First-principles data

r²SCAN predicts that Li2CoP2 (No. 115) (remark: the magnetic order is undecided) has a net magnetic moment of 0.11 μB per atom.